Crystal	Space group	System	Method	Calculated energy band gap [eV]
ScIrCoGe	F-43m	at 10 GPa	PBEsol	0.00